{"formula": "CuInP2S6-type monolayer of CuInP2S6 in its polar form", "case": "the polar form is taken with its dipole pointing up, doped by two symmetric gates, carriers at 300 K, atoms held fixed, steps are vacuum above minus below, each extrapolated to the plane midway between the outermost atoms", "xc": "DFT-LDA", "remark": "not checked against measurements", "step in electrostatic potential with 10×10¹³ free holes per cm² [mV]": 455.0, "step in electrostatic potential with 3×10¹³ free holes per cm² [mV]": 438.8, "step in electrostatic potential with 1×10¹³ free holes per cm² [mV]": 416.5, "electrostatic potential step without doping [mV]": 397.3, "potential step ΔV at 1×10¹³ cm⁻² electron doping [mV]": 390.8, "potential step ΔV at 3×10¹³ cm⁻² electron doping [mV]": 377.8}